First-principles data

Formula	Symmetry	Case	Method	Result	expt.
LaAu4Ga3	P4/mmm, No. 123	-	HISS	lowest optical-branch frequency at the BZ center (negative for an imaginary mode) 32.23 cm⁻¹	-
rock salt thallium(I) chloride	-	-1% (110) biaxial strain	PBEsol	lowest optical-branch frequency at the BZ center (negative for an imaginary mode) 76.24 cm⁻¹; mean high-frequency relative permittivity 4.716; static refractive index n(0) averaged over directions 2.172	unstrained TlCl (Pm-3m): electronic permittivity 5.1 (table mostly at 300 K); unstrained TlCl (cubic, Pm-3m): refractive index 2.247 (at 589 nm)